| Compound | Case | Functional | Zero-point vibrational energy correction to the adsorption energy before reaction [eV] | Change in zero-point energy from the separated reactants to the product [eV] |
|---|---|---|---|---|
| Si(100)-(2×1) slab fully F-capped at the dimers, one F per dimer atom | etch step F2(g) → F (on a further Si and a further Si) + F (on the site's own Si), with the surface's Si-Si parted (the first reaction of F2 near the Si-Si back bond of (*Si)2SiF2; once the site has reacted with 1 F2), 1.18 nm^2 surface supercell | r²SCAN+rVV10 | 0.02 | 0.05 |